DFT results

| Formula | Space group | System | Functional | Result | lab value |
|---|---|---|---|---|---|
| alpha-tantalum hemicarbide | P3̄m1, No. 164 | - | PBEsol | min. optical phonon freq. at Γ (imag. as negative) 129.1 cm^-1 | - |
| orthorhombic ordered In₀.₂₅Al₀.₇₅Sb₀.₅As₀.₅ | Amm2, No. 38 | - | r²SCAN+D3(BJ) | min. optical phonon freq. at Γ (imag. as negative) 42.10 cm^-1 | - |
| ceria (cerium dioxide) | - | (111) in-plane biaxial strain of +2% | PBEsol | min. optical phonon freq. at Γ (imag. as negative) 258.1 cm^-1; mean high-frequency relative permittivity 7.849; direction-averaged n(0) 2.802; optical anisotropy Δn (ne − no) 0.090 | unstrained CeO2 (Fm-3m): refractive index 2.18 (at 550 nm); unstrained CeO2 (fluorite, Fm-3m): electronic permittivity 5.31 |
| ZnIn2S4 | - | sheet, +1.2% biaxial strain in its plane | PET-MAD-S 1.6 (machine-learned potential) | min. optical phonon freq. at Γ (imag. as negative) 18.10 cm^-1 | - |
| cubic NbCaO₃ | Pm3̄m, No. 221 | at a pressure of 20 GPa | r2SCAN | min. optical phonon freq. at Γ (imag. as negative) 63.43 cm^-1 | - |
| tetragonal Al₂NiRu | P4/mmm, No. 123 | (001) in-plane biaxial strain of +1.6% | MACE-MPA-0 (machine-learned potential) | min. optical phonon freq. at Γ (imag. as negative) 143.1 cm^-1 | - |
| OsRuAl4 | C2/m | - | PBEsol | min. optical phonon freq. at Γ (imag. as negative) 131.8 cm^-1 | - |
| W3Mn3Pt2 | P-6m2 | - | MACE-MPA-0 (machine-learned potential) | min. optical phonon freq. at Γ (imag. as negative) 71.90 cm^-1 | - |